Computed values

Formula	Symmetry	System	Method	Remark	Result
RuNi$_{8}$	I4/mmm	(1 0 1) facet, t$_{film}$ = 12.7 Å	r²SCAN	-	total magnetic moment per atom 0.87 μB/atom
Pt$_{2}$In$_{3}$	P$\bar{3}$m1	iridium on the platinum site ($\mathrm{Ir_{Pt}}$), 1/12 substitution	HSE06	doubtful: it includes the strain energy of another functional's geometry	substitution energy 0.82 eV
FeBi$_{2}$SnO$_{6}$	P2$_{1}$/c	(0 1 0) facet, t$_{film}$ = 6.0 Å	HSE06	-	mean nearest-neighbour (NN) spacing 2.033 angstrom; slab thickness between the outermost nuclei 4.976 angstrom; shortest interatomic distance d$_{min}$ 1.966 angstrom
Pd10ZnAg	C2/m	-	PBEsol	-	formation enthalpy -0.11 eV/atom
Mg$_{2}$Th	Fd$\bar{3}$m	potassium on the thorium site ($\mathrm{K_{Th}}$), 1/8 substitution	PBEsol	-	cell parameter a 8.528 angstrom; average of the 16 shortest interatomic distances from the doping site 3.636 angstrom; change in cell volume per atom 2.415 %
Ni$_{8}$Sb	I4/mmm	(1 1 0) facet, t$_{film}$ = 10.6 Å	HSE06	-	calculated VBM–CBM gap 0.00 eV
Mg2Au2Ag	P4/mbm	In substituting for Ag, 1 in 8	r²SCAN+SOC	-	average DOS within approximately ±0.4 eV of the Fermi level 0.279 states/eV per atom
ZrSnSe4	C2/m	sheet, 1 layer	WC	-	average DOS within approximately ±0.2 eV of the Fermi level 0.213 states/eV per atom